Computed values

tetragonal Al2WMoV8 (space group No. 139) by DFT-HSE06 -> formation enthalpy -0.2 eV atom⁻¹
orthorhombic ScAg2F5 (space group No. 71) by r2SCAN+D3(BJ)-ATM -> formation enthalpy -2.7 eV atom⁻¹
SrPdP (space group I41md) by MACE-MPA-0 (machine-learned potential) -> formation enthalpy -1.0 eV atom⁻¹
tetragonal ZnPt3 (space group No. 123) by r2SCAN+rVV10 -> formation enthalpy -0.3 eV atom⁻¹
trigonal Ir2CaO6 (space group No. 162) by DFT-HSE06 (remark: doubtful) -> formation enthalpy -1.2 eV atom⁻¹
orthorhombic TiZr2Si6 (space group No. 21) by DFT-PBEsol -> formation enthalpy -0.6 eV atom⁻¹
rhombohedral BiGaMg2O6 (space group No. 146) by DFT-PBEsol -> formation enthalpy -1.9 eV atom⁻¹
rhombohedral CdNS3 (space group No. 148) by HSE06+D3(BJ) -> formation enthalpy 0.1 eV atom⁻¹
Zr3Ta2Al (space group Cmmm) by PET-MAD-S 1.6 (machine-learned potential) -> formation enthalpy -0.1 eV atom⁻¹
Ti4Ga3Hg (space group I4/mmm) by RPA@r2SCAN -> formation enthalpy -0.4 eV atom⁻¹
trigonal Mg7CdS5Se3 (space group No. 156) by r2SCAN+D3(BJ)-ATM (remark: doubtful: it includes the strain energy of another functional's geometry) -> formation enthalpy -1.5 eV atom⁻¹
NiAgCu3 (space group Imm2) by DFT-r2SCAN -> formation enthalpy 0.1 eV atom⁻¹
rhombohedral Al7P2As2Sb3 (space group No. 160) by DFT-PBEsol -> formation enthalpy -0.3 eV atom⁻¹
rhombohedral PdSrCl6 (space group No. 148) by DFT-r2SCAN -> formation enthalpy -1.4 eV atom⁻¹
Na4Be4AsP3 (space group Imm2) by PET-MAD-S 1.6+D3(BJ) (machine-learned potential) -> formation enthalpy -0.6 eV atom⁻¹
tetragonal CdMgSrN2 (space group No. 107) by DFT (LDA) -> formation enthalpy -0.4 eV atom⁻¹
hexagonal AlAu2Ta (space group No. 194) by DFT-r2SCAN -> formation enthalpy 0.0 eV atom⁻¹
orthorhombic Zr2CO (space group No. 51) by SevenNet-0 (machine-learned potential) -> formation enthalpy -1.7 eV atom⁻¹
AgPtPd2 (space group P4/mmm) by DFT-HSE06 (remark: doubtful: it includes the strain energy of another functional's geometry) -> formation enthalpy -0.1 eV atom⁻¹
cubic IrKCs2O6 (space group No. 225) by DFT-r2SCAN -> formation enthalpy -1.1 eV atom⁻¹
Y2HfNbSi2 (space group P-4m2) by optB88-vdW -> formation enthalpy -0.6 eV atom⁻¹
triclinic AlPSSe3 (space group No. 1) by DFT (LDA) (remark: doubtful: it includes the strain energy of another functional's geometry) -> formation enthalpy -0.4 eV atom⁻¹
Hf2TiSnS4Se4 (space group C2/m) by optB88-vdW (remark: doubtful: it includes the strain energy of another functional's geometry) -> formation enthalpy -1.2 eV atom⁻¹
tetragonal AlCu2Ti (space group No. 123) by DFT-HSE06 (remark: doubtful: it includes the strain energy of another functional's geometry) -> formation enthalpy -0.1 eV atom⁻¹